PET-OMat-S (machine-learned potential) run on Cs₂PbSnBr₆ in No. 123, -1.2% equibiaxial strain in (110) finished: energy relative to the unstrained cell = 1.222 meV/atom, mean in-plane stress, positive in tension = -0.390 GPa
LDA run on Pt₄Au₃ in No. 160, uniaxially strained by +1% along [0001] (remark: doubtful) finished: energy relative to the unstrained cell = 0.732 meV/atom
PBEsol run on 8H-SiC in P63mc, +1% biaxial strain in the (0001) plane finished: energy relative to the unstrained cell = 3.711 meV/atom, mean in-plane stress, positive in tension = 5.709 GPa
MACE-MPA-0 (machine-learned potential) run on Mg2ZrO4 in Imma, +1% uniaxial strain along [010] finished: energy relative to the unstrained cell = 0.829 meV/atom, uniaxial stress, positive in tension = 2.165 GPa
SCAN run on Ba₂TiSnO₆ in No. 123, +0.8% equibiaxial strain in (001) finished: energy relative to the unstrained cell = 1.709 meV/atom, mean in-plane stress, positive in tension = 2.666 GPa
r²SCAN run on Pb₄SnS₃Se₂ in No. 107, uniaxially strained by -0.5% along [100] finished: energy relative to the unstrained cell = 0.142 meV/atom, uniaxial stress, positive in tension = -0.311 GPa
Tersoff (force field) run on ordered Ge₀.₂₅Si₀.₇₅ in No. 160, +2% (0001) biaxial strain, out-of-plane dimension fixed finished: energy relative to the unstrained cell = 11.36 meV/atom, mean in-plane stress, positive in tension = 4.226 GPa
PET-OMAD-S (machine-learned potential) run on TaP in I41md, -4.5% uniaxial strain along [100] finished: energy relative to the unstrained cell = 24.42 meV/atom, uniaxial stress, positive in tension = -11.48 GPa
r²SCAN run on Na₂TeO₃ in No. 28, uniaxially strained by +0.75% along [100] (remark: doubtful: it includes the strain energy of another functional's geometry) finished: energy relative to the unstrained cell = 0.876 meV/atom
PET-MAD-S 1.6 (machine-learned potential) run on GeSiN₂O in No. 8, -1.2% equibiaxial strain in (001) finished: energy relative to the unstrained cell = 3.345 meV/atom, mean in-plane stress, positive in tension = -3.497 GPa
r²SCAN run on WMoO6 in Imma, +3% biaxial strain in the (001) plane, other dimensions held (remark: doubtful) finished: energy relative to the unstrained cell = 37.26 meV/atom
PET-OMat-S (machine-learned potential) run on Fe6Co6PtNi in P4mm, +0.5% biaxial strain in the (100) plane finished: energy relative to the unstrained cell = 0.236 meV/atom, mean in-plane stress, positive in tension = 0.668 GPa
PET-MAD-S 1.6 (machine-learned potential) run on Rb₄GaVF₁₂ in No. 164, uniaxially strained by +1.5% along [0001] finished: energy relative to the unstrained cell = 0.236 meV/atom, uniaxial stress, positive in tension = 0.311 GPa
PET-OMat-S (machine-learned potential) run on rock-salt TaC in Fm-3m, -1% uniaxial strain along [111] finished: energy relative to the unstrained cell = 1.158 meV/atom, uniaxial stress, positive in tension = -3.473 GPa
rev-vdW-DF2 run on ordered WSe₁.₅Te₀.₅ in No. 156, uniaxially strained by +2.4% along [11̄00], zero transverse strain finished: energy relative to the unstrained cell = 6.398 meV/atom, uniaxial stress, positive in tension = 3.902 GPa
r2SCAN+D3(BJ) run on WNb₃Se₇Te in No. 156, -0.75% equibiaxial strain in (0001) finished: energy relative to the unstrained cell = 1.798 meV/atom, mean in-plane stress, positive in tension = -1.510 GPa